Calculated properties

Calculations on PdCuIn4 (P4/mmm) with DFT-LDA (remark: doubtful: it includes the strain energy of another functional's geometry) yield an E_form of -0.24 eV atom⁻¹. Calculations on TaTlCsSI5 (Imm2) with RS-DDH yield a calculated band gap of 2.49 eV. Calculations on YSAt (P21/m) with PET-MAD-S 1.6 (machine-learned potential) yield an E_form of -1.92 eV atom⁻¹. Calculations on Lu3ScC2F4 (Cm) with rVV10 yield an E_form of -2.47 eV atom⁻¹.